Au incorporated on the Ga sublattice in wurtzite GaN in P63mc, #186 (charge -1, spin 1/2, about C3v symmetry, nucleus: Ga with 4 N at 1.95 to 1.96 Å, 5.15 Å from the atom with the most spin) was studied in DD-PBE0 on HSE06 geometries, where its ⁶⁹Ga quadrupole coupling constant equals 0.40 MHz and its integrated spin magnetization in the atom's Voronoi volume equals 0.004 electrons.
GaP (F-43m) with S on 6.25% of the P sites (1.5×10²¹ cm⁻³) (periodic array of neutral dopants, at the undoped r2SCAN lattice, no spin-orbit coupling) was studied in HSE06 on r²SCAN geometries (remark: this method missed its lab check; the sampled k-points may miss some valleys), where its optical effective mass of the undoped host with the same number of electrons added in a jellium background equals 0.405 m0 and its bare free-carrier plasmon energy of the impurity-free host with the same number of added electrons in jellium equals 2.29 eV.
a free-standing (101) slab of monoclinic (P21/c) Hf0.5Zr0.5O2 with 8 cation layers (alternating planes of hafnium and zirconium, uptake of 2 H2O per 41 Å² cell on each face) was studied in r²SCAN+rVV10 (remark: not checked against measurements), where its energy with respect to the bulk monoclinic (P21/c) phase and isolated H2O at 0 K equals 146.9 meV per cation.
Within r²SCAN+rVV10, the etch step (*O)SiF3 + *Si-F → *O-*Si + SiF4(g), where the two that stay were already bonded before the step (SiF4 leaving, with a neighbour's F; once the site has reacted with 1 HF) on a-SiO2 (4.1 F/nm²) (four-coordinate Si site, Si-F = 1.56/1.57/1.57 Å and Si-O = 1.61 Å in the initial state, 1.61 Å bond dissociates, 1.45 nm² periodic cell) (remark: one patch of a glass that a learned potential made; one site of one small amorphous model; the saddle covers only part of the step; the saddle may be that of another motion; the surface is metastable, as it has a lower form) is found to have a Si-F distance at the transition state (a bond that the reaction forms) of 1.61 Å, a scissile Si–F bond length in the transition structure of 2.12 Å and a scissile Si–O bond length in the transition structure of 3.56 Å.